Calculated properties

Crystal	Symmetry	Method	ε(0)	experiment
Cd2SnO4	Pbam	r2SCANh	12.9	-
CdS<sub>2</sub>O<sub>3</sub>·2H<sub>2</sub>O	P2<sub>1</sub>/c, #14	r2SCAN+D4	7.4	-
Sr<sub>2</sub>Sc<sub>2</sub>(B<sub>2</sub>O<sub>5</sub>)(BO<sub>3</sub>)<sub>2</sub>	P-1, #2	r2SCAN0	10.2	-
Ca3Ti2O7	Cmc21	r2SCANh	71.1	static permittivity = 55 (ceramic, 298 K, at 1 MHz)
PbGa<sub>2</sub>O<sub>4</sub>	Ama2, #40	r2SCANh	17.6	-
Cd<sub>2</sub>ZnS<sub>3</sub>	Imm2, #44	DFT-r2SCAN	9.0	-
Cu<sub>2</sub>MoO<sub>5</sub>	C2/m, #12	r2SCAN, with HSE06's ε∞	8.7	-
Li<sub>3</sub>TbTe<sub>3</sub>	R-3, #148	DFT-r2SCAN	11.6	-
ZnIn<sub>2</sub>SnP<sub>4</sub>	I-4, #82	r2SCANh	12.0	-
LiNO₃	R-3c	r2SCANh	6.8	-
BiSiTe<sub>3</sub>	P-31m, #162	r2SCAN+rVV10	25.8	-
hexagonal Li<sub>2</sub>O<sub>2</sub>	P6<sub>3</sub>/mmc, #194	DFT-r2SCAN	8.6	-
Sc<sub>3</sub>Ga<sub>5</sub>O<sub>12</sub>	Ia-3d, #230	DFT-r2SCAN	21.4	-
SrCa<sub>3</sub>La<sub>2</sub>Bi<sub>2</sub>O<sub>12</sub>	P1, #1	r2SCANh	20.2	-
Sm<sub>3</sub>AuO<sub>6</sub>	P-1, #2	DFT-HSE06	15.9	-
MgZn<sub>2</sub>S<sub>3</sub>	Cmc2<sub>1</sub>, #36	DFT-r2SCAN	7.7	-